Simulation summary

Task: estimate the HSE06 result for monoclinic ScWN3 (#12).
Answer: mean Sc-site bond distance (CN = 7) 2.301 Å